Computed values

At the r2SCAN+rVV10 shifted to the HSE06 gap level, C₁₄H₁₅AlBCl₄NO₂ (P-1) shows a refractive index at 589 nm for light polarized at 34° to b of 1.57, a 589 nm refractive index along an indicatrix axis inclined at 27° to a of 1.80 and an index of refraction at 589 nm for light polarized 34° from the c-axis of 1.91.

At the r2SCAN shifted to the HSE06 gap level, Zn₂Ge₂As₃P (C2) shows a refractive index approximately perpendicular to (001) at a wavelength of 589 nm of 4.12, a refractive index for 589 nm light polarised parallel to the b-axis of 4.12 and a 589 nm refractive index along an indicatrix axis inclined at 3° to a of 4.25.

At the r2SCAN+rVV10 shifted to the HSE06 gap level, Rb₄La₃BiS₈ (R-3m) shows a real part of the refractive index at 589 nm with the electric field perpendicular to c of 2.44 and a refractive index n in the crystallographic c direction at λ = 589 nm of 2.26.

At the r2SCAN shifted to the HSE06 gap level, MgSnGe₂O₆ (C2/c) shows a refractive index for 589 nm light polarised parallel to the b-axis of 1.92, a 589 nm refractive index along an indicatrix axis inclined at 26° to a of 1.94 and an index of refraction at 589 nm for light polarized 45° from the c-axis of 1.99.

At the r2SCAN shifted to the HSE06 gap level, LiMnIO₆ (P312) shows a real part of the refractive index at 589 nm with the electric field perpendicular to c of 2.21 and a refractive index n in the crystallographic c direction at λ = 589 nm of 1.96.

According to r2SCAN shifted to the HSE06 gap with spin–orbit coupling, SrBi₄S₇ (Cm) has an index of refraction at 589 nm for light polarized 43° from the c-axis of 3.89, a 589 nm refractive index along an indicatrix axis inclined at 30° to a of 3.97 and a refractive index for 589 nm light polarised parallel to the b-axis of 4.40.

According to r2SCAN+U+rVV10 shifted to the HSE06 gap, Tl₃WBr₂Cl₆ (P-1) has an index of refraction for 589 nm light polarized perpendicular to the bc-plane of 2.05, a refractive index at 589 nm for light polarized at 3° to b of 2.23 and a refractive index approximately perpendicular to (001) at a wavelength of 589 nm of 2.41.

At the r2SCAN+rVV10 shifted to the HSE06 gap level, C14H20O4 (P-1) shows an index of refraction at 589 nm for light polarized 46° from the c-axis of 1.63, an index of refraction at 589 nm for light polarized 44° from the c-axis of 1.66 and a refractive index at 589 nm for light polarized at 14° to b of 1.68.

At the r2SCAN+rVV10 shifted to the HSE06 gap level, RbKPtP₂ (Cmcm) shows a refractive index along the a axis at 589 nm of 2.98, a refractive index for 589 nm light polarised parallel to the b-axis of 3.45 and a refractive index n in the crystallographic c direction at λ = 589 nm of 3.79.

According to r2SCAN+rVV10 shifted to the HSE06 gap, C₄H₁₆In₂N₂S₇Sb₂ (C2/c) has a 589 nm refractive index along an indicatrix axis inclined at 56° to a of 2.12, an index of refraction at 589 nm for light polarized 23° from the c-axis of 2.24 and a refractive index for 589 nm light polarised parallel to the b-axis of 2.31.

According to r2SCAN+rVV10 shifted to the HSE06 gap, GeBrCl (P-1) has an index of refraction at 589 nm for light polarized 21° from the c-axis of 2.11, a 589 nm refractive index along an indicatrix axis inclined at 41° to a of 2.27 and a refractive index at 589 nm for light polarized at 20° to b of 2.45.

At the r2SCAN+U shifted to the HSE06 gap level, MnAuPaO₆ (P4₂nm) shows a real part of the refractive index at 589 nm with the electric field perpendicular to c of 2.22 and a refractive index n in the crystallographic c direction at λ = 589 nm of 2.73.

According to r2SCAN shifted to the HSE06 gap, SrCaAl₂Si₂N₆ (P1) has a refractive index at 589 nm for light polarized at 56° to b of 2.07, a 589 nm refractive index along an indicatrix axis inclined at 3° to a of 2.09 and an index of refraction at 589 nm for light polarized 26° from the c-axis of 2.13.

At the r2SCAN+U+rVV10 shifted to the HSE06 gap level, CaCoCl₄ (Cmcm) shows a refractive index along the a axis at 589 nm of 1.73, a refractive index for 589 nm light polarised parallel to the b-axis of 1.73 and a refractive index n in the crystallographic c direction at λ = 589 nm of 1.76.

According to r2SCAN+rVV10 shifted to the HSE06 gap, K₅CuO₂S (P4/mmm) has a real part of the refractive index at 589 nm with the electric field perpendicular to c of 1.77 and a refractive index n in the crystallographic c direction at λ = 589 nm of 1.79.

According to r2SCAN+rVV10 shifted to the HSE06 gap, K₂Cd₂SnTe₄ (C2/m) has a refractive index approximately perpendicular to (001) at a wavelength of 589 nm of 3.26, a refractive index for 589 nm light polarised parallel to the b-axis of 3.37 and a 589 nm refractive index along an indicatrix axis inclined at 10° to a of 3.41.

According to r2SCAN+rVV10 shifted to the HSE06 gap, Hg3PaSe2F6 (C2/m) has an index of refraction at 589 nm for light polarized 8° from the c-axis of 2.21, a refractive index for 589 nm light polarised parallel to the b-axis of 2.41 and a refractive index n for 589 nm light polarised nearly normal to the b–c plane of 2.82.

At the r2SCAN+rVV10 shifted to the HSE06 gap level, NpOBr (P4/nmm) shows a real part of the refractive index at 589 nm with the electric field perpendicular to c of 2.37 and a refractive index n in the crystallographic c direction at λ = 589 nm of 2.23.

According to r2SCAN+U shifted to the HSE06 gap, VSbF₅ (C2/c) has a refractive index for 589 nm light polarised parallel to the b-axis of 1.65, an index of refraction at 589 nm for light polarized 12° from the c-axis of 1.68 and a 589 nm refractive index along an indicatrix axis inclined at 32° to a of 1.80.

According to r2SCAN+rVV10 shifted to the HSE06 gap, PbCdI₂Br₂ (C2/m) has a 589 nm refractive index along an indicatrix axis inclined at 40° to a of 2.29, a refractive index for 589 nm light polarised parallel to the b-axis of 2.33 and an index of refraction at 589 nm for light polarized 12° from the c-axis of 2.42.

At the r2SCAN+rVV10 shifted to the HSE06 gap level, C₂₂H₂₄CuN₁₄O₆ (P-1) shows a 589 nm refractive index along an indicatrix axis inclined at 12° to a of 1.53, a refractive index at 589 nm nearly normal to the ac plane of 1.83 and an index of refraction at 589 nm for light polarized 4° from the c-axis of 1.89.

At the r2SCAN shifted to the HSE06 gap level, AgGeTeO₆ (C2/c) shows a refractive index for 589 nm light polarised parallel to the b-axis of 2.66, a 589 nm refractive index along an indicatrix axis inclined at 43° to a of 2.94 and an index of refraction at 589 nm for light polarized 46° from the c-axis of 4.17.

At the r2SCAN+U shifted to the HSE06 gap level, LaTi(PO₄)₂ (C2) shows a refractive index for 589 nm light polarised parallel to the b-axis of 1.75, an index of refraction at 589 nm for light polarized 42° from the c-axis of 1.76 and a 589 nm refractive index along an indicatrix axis inclined at 46° to a of 1.82.

At the r2SCAN+rVV10 shifted to the HSE06 gap level, BiGaAlSe₄ (P4/nnc) shows a real part of the refractive index at 589 nm with the electric field perpendicular to c of 3.14 and a refractive index n in the crystallographic c direction at λ = 589 nm of 2.96.